| Crystal | Symmetry | System | Method | Remark | Result |
|---|---|---|---|---|---|
| PbHgSe₂ (lead mercury selenide) | P4/mmm, tetragonal | - | GGA-PBEsol | - | formation energy per atom -0.29 eV per atom |
| BaPb2Te3 | P-3m1 | -0.5% biaxial strain in the (0001) plane | rMS-RPBEl | - | calculated E_gap 1.40 eV |
| Ti₃SiB | Cmcm, orthorhombic | on the lattice of Ti3SiC | SevenNet-l3i5 (machine-learned potential) | - | B0 156 GPa |
| Al-W compound AlW₇ | P4/mmm, tetragonal | - | GFN1-xTB (tight binding) | without LO-TO splitting | highest-frequency Γ mode without LO–TO splitting 263 1/cm |
| W-Co-Ru compound WCoRu₃ | Cm, monoclinic | -0.5% uniaxial strain along [001] | PET-OMAD-S (machine-learned potential) | - | atomic volume 13.2 Å3/atom |
| CdClI | P2₁/m, monoclinic | +3.6% uniaxial strain along [001], other dimensions held | DFT-LDA | doubtful | mh* (harmonic average over directions) 0.726 m_e |
| TiSi₄C₅ | R3m, rhombohedral | - | GGA-PBEsol | - | effective mass of electrons 0.52 m_e |
| Sr₂SiPtO₆ | I4/m, tetragonal | - | WC | - | formation energy per atom -2.30 eV per atom |